PET-MAD-S 1.6 (machine-learned potential) run on Cs₃RhF₆ in R3̄ finished: modulus of rigidity (Hill average) = 9.11 GPa, modulus of elasticity (Hill average) = 25.14 GPa, ΔE relative to C2/m = -0.15 meV per atom, Poisson's ratio (Hill) = 0.380, longitudinal sound velocity v_l (polycrystalline) = 3.132 km/s, polycrystalline transverse sound velocity = 1.376 km/s
MACE-MPA-0 (machine-learned potential) run on Mn₂V₃GaS₈ in R3̄m (remark: not the ground state; without LO-TO splitting) finished: highest Γ-point phonon frequency = 330 cm-1
PBEsol run on AlB2-type hafnium diboride, [0001] axis strained by +3%, remaining dimensions unchanged finished: calculated energy band gap = 0.00 eV; vs experimental value: unstrained HfB2 (P6/mmm): band gap = 0 eV (a metal, no gap)
PBEsol+D3 run on LiInGeS₄ in I4̄ finished: elastic modulus C33 = 46.13 GPa, elastic modulus C44 = 25.28 GPa, Poisson's ratio (Hill) = 0.311, longitudinal sound velocity v_l (polycrystalline) = 3.824 km/s, polycrystalline transverse sound velocity = 2.004 km/s, Θ_D (elastic) = 236.8 K
PBEsol run on Na3CrBr6 in P-31c finished: elastic modulus C33 = 25.20 GPa, elastic modulus C44 = 7.36 GPa, largest local spin magnetic moment μ_spin = 2.766 μ_B, Poisson's ratio (Hill) = 0.333, longitudinal sound velocity v_l (polycrystalline) = 2.703 km/s, polycrystalline transverse sound velocity = 1.353 km/s
PET-MAD-S 1.6 (machine-learned potential) run on PbIn₂SnO₆ in R3̄ finished: volume per atom = 15.9 Å^3/atom
TM run on VWFe in P4/nmm (remark: doubtful) finished: magnetic moment = 0.54 μB/atom
optB88-vdW run on C6H10Cl4N4Pt in P-1, at 1 GPa finished: average electron effective mass = 2.37 m_e
AM05 run on SnSiP₂ in I4̄2d (remark: doubtful: it includes the strain energy of another functional's geometry) finished: heat of formation = 0.03 eV per atom
PBEsol run on CaBeSbH in P3m1 (remark: without LO-TO splitting) finished: highest Γ-point phonon frequency = 1492 cm-1
PBEsol run on ZrAu₃ in Pmmn finished: DOS near E_F (about ±0.2 eV) = 0.491 states/eV per atom
r2SCAN run on YWN₃ in C2/m finished: calculated energy band gap = 0.83 eV
r2SCAN run on La₂InTe in Imma finished: calculated energy band gap = 0.00 eV
LDA run on Zr₂InN MAX phase, -0.5% axial strain in the [0001] direction finished: calculated energy band gap = 0.00 eV
HSE06 run on MoCo₄Al₅ in P4/mmm, (001)-plane biaxial strain: -2.4% finished: volume per atom = 11.8 Å^3/atom
MACE-MPA-0 (machine-learned potential) run on Ba4TeSI2 in P-1 finished: modulus of rigidity (Hill average) = 12.95 GPa, modulus of elasticity (Hill average) = 33.69 GPa, highest zone-center phonon frequency of the computed cell = 149.5 cm-1, relative energy E_rel (reference: P2/m ordering) = 31.66 meV per atom, Poisson's ratio (Hill) = 0.301, longitudinal sound velocity v_l (polycrystalline) = 3.039 km/s
r2SCAN run on FeNi₆Zn in P4/mmm finished: volume per atom = 10.9 Å^3/atom
LDA run on rutile vanadium(IV) oxide, 90° magnetic spiral finished: magnetic moment = 0.00 μB/atom
PET-OMat-S (machine-learned potential) run on CuAg₃Al₃ in R3m finished: elastic modulus C44 = 27.93 GPa, Poisson's ratio (Hill) = 0.354, longitudinal sound velocity v_l (polycrystalline) = 4.405 km/s, polycrystalline transverse sound velocity = 2.095 km/s, Θ_D (elastic) = 277.2 K
SevenNet-0 (machine-learned potential) run on Cd₃HgTe₄ in Pm3̄m finished: volume per atom = 29.2 Å^3/atom
PBEsol run on Fe2CoPd in Cmmm, +1.5% biaxial strain in the (001) plane, other dimensions held finished: magnetic moment = 1.88 μB/atom
LDA run on Ba2SrAl2As4 in C2/m (remark: doubtful: the gap is so narrow that the bands may be crossed or inverted) finished: calculated energy band gap = 0.06 eV
PBEsol run on Ba₂Cu₂Cd₂Te₅ in P1, P1 atomic arrangement with 59% mixed pairs finished: volume per atom = 30.3 Å^3/atom
B3LYP run on BiPTe₂S₄ in P1 finished: calculated smallest valence-to-conduction band gap at the same k-point = 2.328 eV
WC run on TaSbRh₆ in P4/mmm, -3.6% axial strain in the [110] direction finished: DOS near E_F (about ±0.2 eV) = 0.633 states/eV per atom
OFR2 run on NiSi2P3 in Cm finished: calculated energy band gap = 0.00 eV
PBEsol run on CuBiS₂ in I4̄2d finished: calculated energy band gap = 0.00 eV; vs experimental value: CuBiS2 (Pnma): band gap = 1.65 eV (approximate value)
GLLB-SC run on BaCaCdP2 in Cmc21, on the lattice of BaCaZnP2 finished: directional harmonic mean hole mass ⟨1/m_h*⟩⁻¹ = 0.373 m_e
r2SCAN run on YLuAu₆ in Pmm2, +1.5% axial strain in the [001] direction finished: unit-cell edge length a = 4.964 Å, unit-cell edge length b = 6.083 Å, cell length c = 5.162 Å, D_calc = 15.40 g/cm3, average nearest-neighbour interatomic distance = 2.952 Å, minimum first-shell coordination distance d_min of Y = 2.994 Å
r2SCAN+rVV10 run on Ta₇Ge in Pm3̄, same cell size and shape as V₇Ge finished: DOS near E_F (about ±0.2 eV) = 0.725 states/eV per atom
r2SCAN run on MnIn₁₂ in Im3̄, under an applied pressure of 3 GPa finished: optical reflectance for 589 nm light = 84.96 %, refractive index n (λ = 589 nm) = 1.627, imaginary refractive index (589 nm) = 6.031, refractive index n (λ = 193 nm) = 0.223, imaginary refractive index (193 nm) = 1.947
r2SCAN+D3(BJ) run on C4H10 in P21/c, at 3 GPa finished: volume per atom = 6.2 Å^3/atom